crystal, space group, system, method, remark, net magnetic moment of the simulation cell (spin only) [μB], largest atomic spin magnetic moment [μB]
aluminum antimonide, F-43m, "Hf_Al, 1 of 27 replaced", r2SCAN+D3(BJ), -, 1, 0.463
RuSc2LiO6, P21/c, "Ca_Sc, 1 of 8 replaced", GGA-PBEsol, not the ground state, 11, 1.486